* monoclinic MnCoNi2Te8 [C2/m]: HSE (remark: not the ground state; doubtful: it includes the strain energy of another functional's geometry) energy of mixing ΔE_mix (reference states: CoNiTe4 and MnNiTe4, both in space group P2/m) 12.51 meV atom⁻¹